Calculated properties

According to transition-state theory on r2SCAN+rVV10, the reaction [C6H6N]* + Mo(MeCp)(CO)2(NO) → [C6H6N]Mo(MeCp)(CO)(NO)* + CO (Mo(MeCp)(CO)2(NO) = dicarbonyl(methylcyclopentadienyl)(nitrosyl)molybdenum) at a full inhibitor layer of aniline (bound by aniline → C6H6N* + ½ H2; 4.5 per nm²), less one molecule per cell, on clean TiN(100) (1.78 nm² periodic slab, gas held at 10 Pa) (remark: not checked against measurements; from a constrained structure, not a true saddle; its electronic state is in doubt; with estimated vibrations) has a log10 of the prefactor of the reaction from the adsorbed state in s⁻¹ (250 °C) of 10.5 and a log10 of the rate constant of the reaction from the adsorbed state in s⁻¹ (250 °C) of -3.4.